Relaxed structures from a DFT study of Al on Si's site next to Ti on Hf's site in HfSiO4 (I41/amd)

They can include metastable forms, forms that only their symmetry keeps from distorting, and reference structures, such as a clean host or a free molecule. Many lattices were held, and may come from another functional. Learned potentials proposed many of the starting structures, and made any amorphous part.

A supercell with the defect (1 Al, 29 Hf, 120 O, 29 Si and 1 Ti atoms, charge +2, net moment 3 μB), relaxed in HSE06:
180
Lattice="9.8718 3.2906 8.9562 3.2906 -9.8718 -8.9562 -3.2906 9.8718 -8.9562" pbc="T T T"
O 0.016 0.423 -16.755
Si 0.01 1.64 -15.677
O 1.29 -1.643 -15.285
O 1.23 1.627 -14.596
Hf 3.295 1.67 -14.168
O 3.337 -0.576 -13.827
O 0.002 3.714 -13.101
Hf 0 1.649 -12.69
Si 3.295 -1.671 -12.615
O 2.133 -4.853 -12.291
O 2.093 1.592 -12.287
O 4.497 1.635 -12.279
O 4.556 -1.698 -11.625
O 2.093 -1.561 -11.563
Si 3.356 -4.918 -11.178
Si 3.295 1.635 -11.184
Hf -0.001 4.934 -11.196
O -0.007 0.44 -10.785
O 0.014 2.867 -10.782
O 6.571 2.886 -10.77
O 6.585 0.464 -10.703
O 3.278 -6.144 -10.125
O 3.33 -3.702 -10.113
O 3.326 0.43 -10.095
O 3.276 2.858 -10.114
Hf 3.283 -8.228 -9.704
Si 0.003 1.654 -9.703
Si 6.571 1.697 -9.665
Hf 3.281 4.929 -9.71
Hf 3.288 -1.635 -9.647
O 1.206 -1.646 -9.284
O 5.373 -1.626 -9.27
O -1.209 4.981 -9.284
O 1.213 4.989 -9.276
O 5.358 4.974 -9.295
O 5.374 -4.955 -8.617
O 1.215 1.647 -8.618
O 5.364 1.694 -8.584
O 7.791 1.69 -8.591
O -1.186 8.235 -8.642
Hf 3.295 -4.94 -8.192
Si 6.587 -1.634 -8.19
Hf 3.292 1.66 -8.194
Si -0.001 5.018 -8.194
Si 6.574 4.952 -8.215
O 3.298 -7.019 -7.804
O 3.288 -2.855 -7.794
O 3.278 -0.428 -7.784
O 3.297 3.753 -7.794
O 3.239 6.196 -7.794
O 6.581 -2.858 -7.124
O 6.586 -0.418 -7.116
O 6.575 3.745 -7.12
O 0.013 3.77 -7.136
O -0.032 6.242 -7.089
O 6.57 6.168 -7.136
Ti -0.17 8.31 -6.941
Hf 6.58 -4.94 -6.722
Si 3.279 -1.647 -6.706
Hf -0.005 1.63 -6.737
Hf 6.586 1.662 -6.695
Si 3.289 4.974 -6.718
O 4.373 8.242 -6.462
O 2.054 -4.939 -6.3
O 4.493 -4.943 -6.307
O 4.504 1.636 -6.296
O 2.072 1.651 -6.304
O 8.709 1.653 -6.315
O 1.553 8.196 -5.997
O 2.064 -1.66 -5.632
O 4.498 -1.648 -5.635
O 8.666 -1.635 -5.646
O 8.668 4.94 -5.639
O 2.078 4.963 -5.627
O 4.493 4.968 -5.619
Hf 0.018 4.836 -5.257
Al 3.177 8.384 -5.257
Si 3.275 -4.943 -5.226
Hf 6.578 -1.644 -5.24
Si 3.287 1.611 -5.226
Si 9.921 1.654 -5.238
Hf 6.592 4.945 -5.234
O 6.578 -6.161 -4.814
O 6.578 -3.732 -4.823
O 0.002 0.418 -4.823
O 6.593 0.439 -4.813
O -0.007 2.834 -4.813
O 6.583 2.866 -4.817
O 6.531 7.019 -4.829
O -0.201 6.8 -4.517
O 9.884 -3.713 -4.155
O 9.923 0.442 -4.162
O 9.916 2.864 -4.157
O 3.284 -3.733 -4.139
O 3.281 0.409 -4.14
O 3.294 2.822 -4.139
O 3.268 6.973 -4.134
O 3.281 9.496 -3.989
Hf 9.86 -1.635 -3.764
Si 6.579 -4.937 -3.734
Hf 3.289 -1.663 -3.741
Si 0.002 1.614 -3.729
Si 6.584 1.652 -3.733
Hf 3.318 4.822 -3.697
Si 6.564 8.223 -3.736
O 1.22 -1.663 -3.314
O 5.375 -1.648 -3.347
O 7.811 -1.642 -3.348
O 1.262 4.879 -3.31
O 5.374 4.936 -3.316
O 7.799 4.945 -3.327
O 7.794 -4.934 -2.656
O 1.217 1.633 -2.653
O 7.804 1.66 -2.66
O 5.348 8.189 -2.655
O 7.782 8.229 -2.658
O 5.367 -4.947 -2.649
O 5.371 1.652 -2.649
Hf 9.871 -4.923 -2.25
Si 6.592 -1.642 -2.285
Hf 3.292 1.618 -2.23
Hf 9.862 1.662 -2.239
Si 6.593 4.94 -2.237
Hf 3.315 8.293 -2.163
O 9.946 -2.836 -1.872
O 9.911 -0.413 -1.862
O 3.331 -2.862 -1.824
O 3.333 -0.44 -1.822
O 3.315 3.703 -1.812
O 3.298 6.145 -1.827
O 6.597 -2.854 -1.198
O 6.6 -0.428 -1.201
O 6.587 3.724 -1.157
O 6.591 6.149 -1.154
O 6.566 10.302 -1.153
Si 3.35 -1.652 -0.755
Si 9.942 -1.628 -0.787
Hf 6.573 1.661 -0.753
Si 3.299 4.938 -0.742
Hf 6.595 8.219 -0.738
O 11.081 -4.929 -0.336
O 2.074 1.632 -0.342
O 4.5 1.617 -0.329
O 8.648 1.633 -0.341
O 4.515 8.245 -0.311
O 8.701 -1.646 0.258
O 11.109 -1.625 0.334
O 4.506 4.929 0.346
O 8.664 4.945 0.338
O 4.513 -1.638 0.398
Hf 6.686 -1.64 0.609
Si 3.281 1.62 0.74
Si 9.858 1.642 0.744
Hf 6.547 11.517 0.725
Hf 6.582 4.933 0.751
O 6.588 7.016 1.15
O 6.53 0.401 1.154
O 6.576 2.841 1.156
O 6.605 9.45 1.163
O 3.242 0.364 1.799
O 9.848 0.427 1.823
O 3.297 2.811 1.845
O 9.858 2.856 1.825
Hf 9.831 -1.64 2.229
Si 6.568 1.625 2.235
Si 6.592 8.226 2.234
O 5.366 4.931 2.647
O 7.796 4.938 2.643
O 5.348 1.586 3.313
O 7.777 1.624 3.321
O 7.803 8.201 3.321
Hf 9.856 1.637 3.73
Si 6.582 4.938 3.726
O 9.818 -0.441 4.134
O 6.574 3.729 4.808
Hf 6.588 1.655 5.263
O 8.662 1.659 5.642
O 8.66 4.923 6.304
Si 9.877 1.642 6.717
O 9.88 2.852 7.805
